Cu(111) (clean surface), C atom (in C5MoO5; bonded to O and Mo, and to Cu of the surface; one of 2 alike) of the adsorbed product of the step Mo(CO)6 → Mo(CO)5* + CO*, surface coverage 1.14 nm⁻²; r²SCAN ΔSCF on r²SCAN+rVV10 geometries (remark: its lab check passed, but had no case like this; the product may have lower forms); BE(C 1s) relative to the Fermi edge with single-line experimental calibration: 285.99 eV